DFT results

Bi2Sb4SeTe8 in #8, isolated sheet, 1 layer thick by r2SCAN+D3(BJ) (remark: doubtful) → ionization potential 5.19 eV
CaCl2 (calcium chloride), (101)-oriented film, ~14 Å thick, outermost Cl replaced by I by r2SCAN → ionization potential 6.73 eV
ordered In0.4Al0.6P in #5, (100) facet, 17.8 Å thick film by HSEsol → ionization potential 5.15 eV
ordered Cd0.2Hg0.2Zn0.6Te in #160, (11-20) facet, 8.8 Å thick film by HISS → ionization potential 5.92 eV
ordered Ga0.5Al0.5P in #11, (001) facet, 6.4 Å thick film by HISS → ionization potential 6.35 eV
MgNb2S4 in #58, (001) facet, 8.4 Å thick film by r2SCAN → ionization potential 4.35 eV
TiSnS4 in P21/c, (001) surface, 12.2 Å film by HISS → ionization potential 6.19 eV
HfS2Cl2 in C2/m, sheet, 1 layer by HSE06+D3 → ionization potential 6.78 eV